[revPBE] WTiO₄(100) (space group Imm2, orthorhombic), 8.0-Å-thick slab (remark: doubtful: it includes the strain energy of another functional's geometry): γ_surf = 0.38 J m-2
[r²SCAN] Co₂Al₃(100) (space group C2/m, monoclinic), 11.1-Å-thick slab (remark: doubtful: it includes the strain energy of another functional's geometry): γ_surf = 1.41 J m-2
[optB88-vdW] Ga₂AlNAs₂(010) (space group Imm2, orthorhombic), 3.8-Å-thick slab (remark: doubtful: it includes the strain energy of another functional's geometry): γ_surf = 0.59 J m-2
[SevenNet-0 (machine-learned potential)] NiCu₃(112̄0) (space group R3̄m, rhombohedral), 7.5-Å-thick slab: γ_surf = 1.61 J m-2
[rigid-ion Morse (force field)] MgZnO2 (space group P4/mmm), (110) surface, 8.5 Å film: γ_surf = 1.05 J m-2
[PET-OMat-S (machine-learned potential)] L10 NiPd (space group P4/mmm), (110) surface, 3.8 Å film: γ_surf = 1.71 J m-2
[EAM (force field)] Al₃Ag(111) (space group Pm3̄m, cubic), 7.0-Å-thick slab: γ_surf = 0.95 J m-2
[revPBE] body-centered cubic potassium metal(111), 21.2-Å-thick slab: γ_surf = 0.24 J m-2; vs experiment: K (bcc, Im-3m): mean surface energy 0.149 J/m²
[PET-OMat-S (machine-learned potential)] TaVC₂(101̄0) (space group R3̄m, rhombohedral), 5.3-Å-thick slab: γ_surf = 3.02 J m-2
[PET-OMat-S (machine-learned potential)] Pb₅S₄Se(010) (space group Immm, orthorhombic), 11.9-Å-thick slab: γ_surf = 0.12 J m-2
[rigid-ion Morse (force field)] MgZn3O4 (space group Amm2), (010) surface, 7.8 Å film (remark: doubtful: the cell's symmetry or starting geometry may have kept it from a lower structure): γ_surf = 2.92 J m-2
[GGA-PBEsol] YSi2 (space group P6/mmm), (11-20) surface, 8.1 Å film: γ_surf = 0.77 J m-2